{"formula": "bare Mo(110) versus amorphous Si3N4 with 4.3 NH2 and 4.3 NH per nm²", "case": "initial uptake of Mo(CO)6 after the inhibitor benzenethiol (100 Pa; a layer with a one-molecule gap in each cell wherever it stays), precursor partial pressure 10 Pa", "xc": "transition-state theory on optB88-vdW//r²SCAN+rVV10 (no better than guessing on published processes)", "remark": "r2SCAN+rVV10 missed its lab check on sticking probabilities; first steps on ideal surfaces, not a film's selectivity; one patch of a glass that a learned potential made; the slab has a lower form; this approach missed its lab check on selectivity; uptake on Mo(110) may be too high", "lg of the substrate-to-substrate uptake rate ratio, Mo(110) divided by Si3N4, T = 150 °C": 10.4, "lg of the substrate-to-substrate uptake rate ratio, Mo(110) divided by Si3N4, T = 250 °C": 9.2, "lg of the substrate-to-substrate uptake rate ratio, Mo(110) divided by Si3N4, T = 350 °C": 10.9}